Simulation summary

With PBE, we obtain for a nanosheet of Mo₄S₆TeSe (remark: doubtful) an ionisation energy of 5.96 eV.

With PBE, we obtain for a sheet of Bi2Te2Se (remark: doubtful) an ionisation energy of 5.92 eV.

Calculations on a nanosheet of Mo₂S₃Te (isotropic in-plane strain of +3%) with PBE yield an ionisation energy of 5.30 eV.

With TPSS, we obtain for a nanosheet of WMoS₄ (isotropic in-plane strain of +1.5%) an ionisation energy of 5.77 eV.